First-principles data

Q: What does HSE06 give for Cr$_{Hf}$ in m-HfO$_2$ (charge +1, spin 1/2, about C1 symmetry, nucleus: Hf with 7 O at 2.02 to 2.25 Å, 3.1 Å from the atom with the most spin) (remark: hardly checked against measurements for such a metal; the isotropic part lacks core polarization)?
A: The isotropic hyperfine coupling constant of ¹⁷⁷Hf is 31.7 MHz and the ¹⁷⁷Hf anisotropic hyperfine parameter b (A∥ = a + 2b) is 1.84 MHz.